Simulation summary

| compound | symmetry | functional | result | lab value |
|---|---|---|---|---|
| BaFeTe3 | P1 | r2SCAN | largest atomic magnetic moment 2.88 μB; net magnetization 0.00 T; absolute DOS spin polarization at E_F 6 %; energy by which FM order is favored over the best competing order -43 meV per magnetic atom | - |
| VAg2As2 | C2/m | r2SCAN+rVV10 | atomic volume 16.9 Å^3/atom | - |
| orthorhombic Ba3 Bi1 K1 Pb1 | Pmc21 | r2SCAN+rVV10 | atomic volume 43.6 Å^3/atom | - |
| BiAlO3 | Pnma | HSE06 | computed smallest direct gap 3.69 eV | - |
| monoclinic Cu1 O4 Sc2 | C2/c | r2SCAN+rVV10 | formation energy per atom -2.97 eV/atom | - |
| hexagonal Hf2 Mn3 V1 | P63/mmc | r2SCAN | bulk modulus K 87 GPa | - |
| triclinic Bi1 Mo1 O5 Sm1 | P-1 | r2SCAN+rVV10 | formation energy per atom -2.40 eV/atom | - |
| cubic Ir1 Ni1 O6 Sr2 | Fm-3m | r2SCAN+U | largest atomic magnetic moment 1.73 μB; net magnetization 0.00 T; energy by which FM order is favored over the best competing order -6 meV per magnetic atom | - |
| monoclinic I6 In1 Ni1 Tl1 | C2/c | r2SCAN+U | atomic volume 43.7 Å^3/atom | - |
| TiGeMoO6 | P-421m | r2SCAN+U | atomic volume 10.4 Å^3/atom | - |
| triclinic S5 Sb1 Sc2 | P-1 | r2SCAN+rVV10 | magnetic moment 0.00 μ_B/atom | - |
| orthorhombic B1 C2 Ta3 | Pmmn | r2SCAN | crystallographic density D_x 14.24 g/cm³; energy relative to the most stable decomposition products 23 meV/atom; cohesive energy per atom 8.28 eV/atom; Fermi-level density of states 0.31 per eV per atom | - |
| orthorhombic C1 Nb1 V2 | Cmcm | r2SCAN with the coupling to phonons | r2SCAN Sommerfeld coefficient 4.93 mJ/(mol K²) | - |
| monoclinic I1 O1 Pb1 Tl1 | C2/m | HSE06 | computed smallest direct gap 3.00 eV | - |
| Sn3GeS4 | R3 | r2SCAN+rVV10 | atomic volume 25.6 Å^3/atom | - |
| cubic Cu3 Nb1 O6 | Ia-3 | r2SCAN | atomic volume 10.8 Å^3/atom | - |
| monoclinic Ca1 Ge1 Mn2 N4 | P21/c | r2SCAN | computed band-gap energy 0.74 eV | - |
| YThFe2Rh2GeSi3 | P4mm | r2SCAN | shear modulus G 78 GPa; E 198 GPa | - |
| beta-CrPO4 | - | r2SCAN+U | shear modulus G 88 GPa; E 217 GPa | - |
| monoclinic Hg1 Pd3 Te4 | C2/m | r2SCAN+rVV10 | magnetic moment 0.00 μ_B/atom | - |
| triclinic C1 Ge2 | P-1 | r2SCAN | crystallographic density D_x 4.49 g/cm³; energy relative to the most stable decomposition products 60 meV/atom; cohesive energy per atom 5.06 eV/atom; Fermi-level density of states 0.02 per eV per atom | - |
| monoclinic B1 Co1 O5 Ru1 | P21 | r2SCAN+U | largest atomic magnetic moment 2.47 μB; net magnetization 0.00 T; absolute DOS spin polarization at E_F 0.00 % | - |
| ThC | C2/m | r2SCAN | crystallographic density D_x 10.13 g/cm³; energy relative to the most stable decomposition products -9 meV/atom; cohesive energy per atom 7.21 eV/atom; Fermi-level density of states 0.35 per eV per atom | ThC (NaCl type, Fm-3m): density = 10.67 g/cm³ (X-ray density); ThC (cubic, Fm-3m): cohesive energy = 7.35 eV per atom (atomization energy from thermochemical data at 298 K) |
| orthorhombic Cs1 K1 P2 | P212121 | HSE06 | computed smallest direct gap 1.68 eV; computed E_g (with SOC) 1.45 eV | - |